DFT results

[r2SCAN+U, scaled to measurement] MgSbF5 (Pnma): photoluminescence (PL) emission energy of divalent manganese from r2SCAN with a Hubbard U correction = 2.06 eV